When substitutional Mg at the Ir site of the Σ5 (310)[001] symmetric tilt grain boundary in CsCl-type IrAl (site of lowest segregation energy, one solute atom per 0.85 nm²) is calculated with DFT-r2SCAN, the shortest Mg-Ir distance from the solute is 2.46 Å, the shortest Mg-Al distance from the solute is 2.69 Å, the Bader charge of the Mg solute is 1.59 e and the Voronoi volume of the Mg solute is 16.0 Å³.